Computed values

| Crystal | Symmetry | Method | D_calc [g/cc] | E_hull (compound itself excluded from the hull) [meV per atom] | E_coh [eV atom⁻¹] | Density of states at the Fermi level [per eV per atom] |
|---|---|---|---|---|---|---|
| tetragonal Ta4PTe4 | P4/mcc | r2SCAN+rVV10 | 8.00 | 19 | 5.76 | 0.28 |